{"formula": "In1 O4 W1", "sg": "P21/c", "xc": "r²SCAN+U", "energy above hull [meV/atom]": 38, "density [g/cm³]": 8.29}